Simulation summary

Task: estimate the r2SCAN+rVV10 result for an F atom (bonded to B, and to Ru of the surface) of intact adsorbed BF3 on Ru(0001), with a quarter layer of O in hcp hollows (2×2) (coverage 0.99 per nm²).
Answer: bond length F-B 1.48 Å, bond length F-Ru (to the surface) 2.27 Å and height above the adsorbate-free surface's top heavy atom 1.0 Å

Task: estimate the r2SCAN+rVV10 result for w-SiC with a 180° domain wall on (11-20) (inversion domain boundary running along the armchair direction).
Answer: mean bond length of Si (inside a domain) 1.885 Å, mean bond length of Si (at the wall) 1.875 Å and mean bond length of Si (at the moving wall's transition state) 1.870 Å

Q: What does r²SCAN give for N on O's site in a stack of amorphous Al2O3 between Mo(110) electrodes (9.0 angstrom from the electrode's outer atomic plane at interface no. 1, inside non-crystalline Al2O3, bonding partners 3 Al, 8.9×10¹³ per square centimetre) (remark: one site in one model; the defect moves or rebonds away from this site)?
A: The number of Bader electrons that the electrode gains from the defect is -0.18, the Bader charge of the N atom is -2.40 e and the length of the N atom's shortest bond, to Al is 1.84 Å.

Q: What does transition-state theory with Eckart tunneling on PBE0-D3(BJ)//ωB97X-D3(BJ) give for the gas-phase protolysis Si(CH3)3(N(CH3)2) + N2H4 → Si(CH3)3(NHNH2) + HN(CH3)2 (remark: the same calculation in ωB97M-V missed its lab check on rates)?
A: The log10 of the rate constant in cm³ molecule⁻¹ s⁻¹ (100 °C, high-pressure limit) is -32.0, the log10 of the rate constant in cm³ molecule⁻¹ s⁻¹ (200 °C, high-pressure limit) is -28.5, the log10 of the rate constant in cm³ molecule⁻¹ s⁻¹ (300 °C, high-pressure limit) is -26.2 and the log10 of the rate constant in cm³ molecule⁻¹ s⁻¹ (400 °C, high-pressure limit) is -24.5.

Task: estimate the a collision-limit estimate on ωB97M-V//PBE0-D3(BJ) result for the gas-phase reaction [InEt]2 → 2 InEt (remark: not checked against measurements; at the collision or kT/h limit).
Answer: log10 of an upper bound on the high-pressure rate constant in s⁻¹ (200 °C) 13.0 and log10 of an upper bound on the high-pressure rate constant in s⁻¹ (300 °C) 13.1

Q: What does harmonic transition-state theory on rev-vdW-DF2 give for the reaction cyclo[CH2CH2CHCHCH2CHCHCH]* + O* → cyclo[CH2CHCHCHCH2CHCHCH]* + OH* on Rh(111) (remark: this method missed its lab check on barriers; a lower path, on which other bonds change too, may exist)?
A: The log10 of the forward rate constant in s⁻¹ (200 °C, per site at unit coverages) is 1.6, the log10 of the forward rate constant in s⁻¹ (300 °C, per site at unit coverages) is 3.6, the log10 of the forward rate constant in s⁻¹ (400 °C, per site at unit coverages) is 5.0 and the log10 of the backward rate constant in s⁻¹ (300 °C, per site at unit coverages) is 1.9.

Task: estimate the r²SCAN result for a germanium-for-silicon substitution (Ge(Si)) in disilicon dinitride oxide [Cmc21, orthorhombic] (defect charge of 0).
Answer: Bader charge of O (one atom 1.8 Å from the defect's centre) -1.48 e, Bader charge of N (mean over 3 atoms 1.8 Å from the defect's centre) -2.10 e, Bader charge of Si (mean over 4 atoms 3.0 Å from the defect's centre) 3.16 e, Bader charge of Si (mean over 2 atoms 3.1 Å from the defect's centre) 3.16 e, Bader charge of Si (one atom 3.2 Å from the defect's centre) 3.15 e and Bader charge of N (mean over 2 atoms 3.2 Å from the defect's centre) -2.33 e

Task: estimate the HISS result for a rhodium-for-silicon substitution (Rh(Si)) in zinc-blende SiGe [F-43m, cubic] (ordered alloy, total magnetic moment 1 μB for q = 0 and 0 μB for q = -1) (remark: the same atoms are lower as another defect; such barriers missed their lab check, and real ones can be far lower).
Answer: Marcus capture barrier (electron capture at charge 0) 0.05 eV and Marcus capture barrier (hole capture at charge -1) 0.64 eV